DFT results

The reaction Ta-O + H2O → Ta-OH + H-O of one molecule with one Ta-O bond in Ta₂O₅ in non-crystalline form (at one 1.92 Å bond picked for a low product, with the attacked Ta bonded to 6 O, and the leaving O to 2 Ta at an angle of 143° to the bond, in the product) was studied in r2SCAN+rVV10 (remark: a learned potential made the glass; other bonds change too; the attacked bond doesn't fully break), where its interatomic distance from the attacked Ta center to the leaving-group O equals 2.12 Å, its Ta–O_mol distance at the attacked Ta equals 2.07 Å, its internuclear distance r from the transferred H to the O of the attacking molecule equals 2.97 Å and its d(O_leaving–H_transferred) equals 0.98 Å.